Calculated properties

According to ωB97M-V//r2SCAN+rVV10, the ligand transfer F* + Zn(CH3)2 → CH3* + ZnF(CH3), which hands CH3 to a top Al atom (originally bonded to 6 F) on α-AlF3(01-12) at the hexacoordinated surface site (1.92 nm^2 surface supercell) (remark: not checked against measurements) has an energy of the most strongly bound state found relative to the separated reactants of -1.58 eV and a ΔE from the most strongly bound state found to the isolated products of 2.54 eV.